Computed values

formula  space group  case  theory  remark  result  measured
Al$_{2}$Fe$_{3}$Si$_{3}$O$_{12}$  Cc  -  r2SCAN+U and HSE06  -  highest polar longitudinal frequency 1041 cm-1  -
CsN$_{2}$H$_{5}$  Pnma  -  r2SCAN meta-GGA  -  rms displacement at 298 K (Cs, a) 0.195 Å; rms displacement at 298 K (Cs, b) 0.192 Å; rms displacement at 298 K (Cs, c) 0.179 Å; rms displacement at 298 K (N, a) 0.205 Å; rms displacement at 298 K (N, b) 0.191 Å; rms displacement at 298 K (N, c) 0.184 Å  -
antifluorite Rb2S  Fm-3m  electrons  r2SCAN+SOC  -  Seebeck coefficient at 600 K (doping 1e+18 per cm³) -452 μV/K; Seebeck coefficient at 600 K (doping 1e+19 per cm³) -258 μV/K; Seebeck coefficient at 600 K (doping 1e+20 per cm³) -96 μV/K  -
AgMo$_{3}$O$_{14}$P$_{2}$  P2$_{1}$/m  -  r2SCAN+U  -  vibrational free energy (50 K) 83 meV/atom; vibrational free energy (100 K) 81 meV/atom; vibrational free energy (200 K) 71 meV/atom; vibrational free energy (298 K) 54 meV/atom; vibrational free energy (600 K) -30 meV/atom; vibrational free energy (1000 K) -193 meV/atom  -
Mo$_{2}$AlKO$_{8}$  P$\bar{3}$m1  electron carriers  r2SCAN+SOC  The electrons are so heavy that they may hop rather than move in bands, which the calculation assumes  Seebeck coefficient at 600 K (doping 1e+18 per cm³) -851 μV/K; Seebeck coefficient at 600 K (doping 1e+19 per cm³) -653 μV/K; Seebeck coefficient at 600 K (doping 1e+20 per cm³) -454 μV/K; Seebeck coefficient at 600 K (doping 1e+21 per cm³) -254 μV/K  -
AlSiP  R3m  electron carriers  HSE06+SOC  -  Seebeck coefficient at 600 K (doping 1e+18 per cm³) -646 μV/K; Seebeck coefficient at 600 K (doping 1e+19 per cm³) -448 μV/K; Seebeck coefficient at 600 K (doping 1e+20 per cm³) -255 μV/K; Seebeck coefficient at 600 K (doping 1e+21 per cm³) -83 μV/K  -
Al$_{2}$Ca$_{3}$O$_{6}$  I4/mmm  holes  r2SCAN+SOC  -  Seebeck coefficient at 600 K (doping 1e+18 per cm³) 619 μV/K; Seebeck coefficient at 600 K (doping 1e+19 per cm³) 421 μV/K; Seebeck coefficient at 600 K (doping 1e+20 per cm³) 225 μV/K; Seebeck coefficient at 600 K (doping 1e+21 per cm³) 81 μV/K  -
rhombohedral KIO$_{3}$  -  -  HSE06 hybrid DFT  -  electronic permittivity 3.24; refractive index 1.80; birefringence 0.134; reflectance below the gap 0.082; electronic polarisability 9.12 Å³ per formula unit  KIO3 (triclinic, P1): refractive index = 1.832 (single crystal, at 500 nm, greatest principal value)